Calculated properties

When rutile-type TiO2 with 2 substitutional Er on the Ti sublattice and 1 vacancy on the O sublattice per 8-formula-unit cell (Imm2 symmetry, lowest in energy of the configurations tested, relaxed at zero stress, axes as in ideal rutile (a ≤ b)) is calculated with PBEsol on r2SCAN+rVV10 geometries (remark: not checked against measurements), the average Born effective charge of Ti along the a axis is 5.20 e, the site-averaged b-axis Born effective charge of titanium is 5.20 e, the average c-axis Born charge of titanium is 5.94 e, the average Born effective charge of Er along the a axis is 4.08 e, the site-averaged b-axis Born effective charge of erbium is 4.08 e and the average c-axis Born charge of erbium is 4.78 e.